First-principles data

Crystal & Symmetry & Case & Theory & Theoretical bandgap [eV] \\
\hline
In$_3$Se$_2$S$_2$ & C2/m & (001)-plane biaxial strain: -3% & HSE06 & 0.0 \\
BaCd$_4$La & F$\bar{4}$3m & - & BEEF-vdW & 0.0 \\
AlAsSiSe & P3m1 & - & mTASK & 2.2 \\
LaMg$_6$In$_2$ & P4/mmm & - & vdW-DF3-opt2 & 0.0 \\
Ga$_3$AlNP$_3$ & Pmm2 & - & HSE06 & 1.5 \\
Ti$_3$GeO$_8$ & Pmmm & in the Sn$_3$GeO$_8$ lattice & HSE06 & 2.4 \\
AgGaSe$_2$O$_8$ & C2/m & (001)-plane biaxial strain: -2% & HSE06 & 3.4 \\
LiHgBiF6 & P3 & - & DD-RSH-CAM & 6.9 \\
Al$_2$Te$_2$ClI & P1 & - & DSH & 3.2 \\
CdHg$_4$Se$_3$Te$_2$ & Imm2 & - & PBEsol & 0.0 \\
ZnAsSe2S & P-1 & - & HSE06+D3(BJ) & 2.0 \\
AsSCl & P21/m & - & DD-RSH-CAM & 2.2 \\